Simulation summary

Crystal; Space group; Case; Method; Remark; Result
InAl2PSb2; P3m1, no. 156; (11-20) face, film 6.4 angstroms in thickness; LDA; -; calculated band gap 0.20 eV
TiPt7; I4/mmm; -; r2SCAN; -; density of states within about 0.2 eV of the Fermi level 0.835 states/eV per atom
ordered ScPtGa1.5Al0.5; Cm, no. 8; (010) face, film 4.2 angstroms in thickness; HSE06; -; density of states within about 0.2 eV of the Fermi level 0.511 states/eV per atom
Mg2RhAu; P4/mmm, no. 123; -; MACE-MPA-0 (machine-learned potential); -; formation energy -0.57 eV per atom
AuIn4Sb; R-3m, no. 166; (11-20) face, film 4.6 angstroms in thickness; r2SCAN+SOC; doubtful; density of states within about 0.2 eV of the Fermi level 0.398 states/eV per atom
AgCuAsO4; I-4, no. 82; -; N12-SX; -; calculated band gap 2.50 eV
ZrNiCuAl; P-3m1, no. 164; neutral Zr_Cu, 32-atom supercell, elemental reference states; HSE06; doubtful: it includes the strain energy of another functional's geometry; formation energy 2.88 eV
Fe2Co2Ni; R3m; (11-20) surface, 3.7 Å film; HSE12s; -; net magnetic moment 2.40 μB per atom